Calculated properties

Crystal  System  Method  Remark  Isotropic component of the chromium-53 hyperfine tensor [MHz]  ⁵³Cr dipolar hyperfine coupling A<sub>dip</sub> (A∥ = A<sub>iso</sub> + 2A_dip) [MHz]
c-indium oxide  Cr substituting for In (Cr<sub>In</sub>), charge +1, spin 1, on the In site with 6 O at a mean 2.19 Å, about C2 symmetry, nucleus: Cr with 6 O at 1.90 to 2.12 Å, part of the defect and with the most spin  HSE06  transition-metal guests' couplings missed their lab check; the orbital term is left out, and may be large  27.7  -7.16
silicon-I  complex of a substitutional B atom and an interstitial Cr atom (B<sub>Si</sub>–Cr<sub>i</sub>), charge +1, spin 2, about Cs symmetry, nucleus: Cr with 1 B at 2.23 Å and 9 Si at 2.47 to 2.82 Å, part of the defect and with the most spin  PBEsol on HSE06 geometries  transition-metal guests' couplings missed their lab check; the orbital term is left out, and may be large  14.3  1.91
alpha-quartz silica  Cr substituting for Si (Cr<sub>Si</sub>), charge -2, spin 2, about C2 symmetry, nucleus: Cr with 4 O at 1.97 to 1.98 Å, part of the defect and with the most spin  r²SCAN on HSE06 geometries  transition-metal guests' couplings missed their lab check; the orbital term is left out, and may be large; in a test radical the isotropic part was over 25% off the all-electron value  15.0  -4.63
monoclinic hafnium oxide  Cr substituting for Hf (Cr<sub>Hf</sub>), charge 0, spin 1, about C1 symmetry, nucleus: Cr with 6 O at 1.80 to 2.28 Å, part of the defect and with the most spin  PBEsol on HSE06 geometries  transition-metal guests' couplings missed their lab check; the orbital term is left out, and may be large  27.5  -12.0